DFT results

Q: What does HSE06 on r²SCAN+rVV10 geometries give for Gd,Sc-codoped polar orthorhombic (Pca2_1) Hf₀.₅Zr₀.₅O₂ with Gd on 3.12% and Sc on 3.12% of the cation sites and compensating vacancies on 1.56% of the O sites (no applied stress, one quasirandom Hf₁₅Zr₁₅GdScO₆₃ supercell, single-domain homogeneous reversal by way of the T phase (P4_2/nmc)) (remark: 4f levels left out)?
A: The calculated energy gap (at the transition state) is 5.4 eV.

Q: What does HSE06 on r²SCAN+rVV10 geometries give for 6L WSe₂ (AbA/BcB/CaC/AbA/BcB/CaC) (atomic planes listed from the bottom, A/B/C for anions and a/b/c for cations) (remark: not checked against measurements)?
A: The calculated energy gap is 1.6 eV.

Task: estimate the HSE06 on r²SCAN+rVV10 geometries result for TiO₂ in the brookite structure with substitution of 1 Zr for Ti per 16 f.u. (SG P1, stress = 0) (remark: not checked against measurements; the brookite cell's phonons weren't tested).
Answer: calculated energy gap 3.9 eV

Q: What does HSE06 on r²SCAN+rVV10 geometries give for rock salt GaN with In on 25% of the cation sites (stress-free, one quasi-random Ga36In12N48 cell) (remark: this method missed its lab check)?
A: The calculated energy gap (counting any defect levels) is 2.3 eV.

Task: estimate the HSE06 on r²SCAN+rVV10 geometries result for monoclinic (P21/c) ZrO2 with Sn on 3.12% of the cation sites (stress-free, one quasi-random Zr31SnO64 cell) (remark: not checked against measurements).
Answer: calculated energy gap (counting any defect levels) 5.1 eV

Task: estimate the HSE06 on r²SCAN+rVV10 geometries result for Sc-doped rocksalt AlN with 45.8% of the cation sites substituted (no applied stress, one SQS realization with cell contents Al₂₆Sc₂₂N₄₈) (remark: this method missed its lab check).
Answer: calculated energy gap (counting any defect levels) 2.1 eV

Task: estimate the HSE06 on r²SCAN+rVV10 geometries result for w-GaN:Gd with Gd at 8.33% of cation sites (0 GPa, one Ga₄₄Gd₄N₄₈ quasirandom supercell, spatially uniform +P to −P switching through P6_3/mmc) (remark: 4f levels left out).
Answer: calculated energy gap (at the transition state) 2.5 eV

Q: What does HSE06 on r²SCAN+rVV10 geometries give for wurtzite MgO with 8 Be for Mg in 16 formula units (space group P1, single quasi-random configuration, relaxed stress-free cell) (remark: not checked against measurements; the wurtzite cell's phonons weren't tested)?
A: The calculated energy gap is 6.4 eV.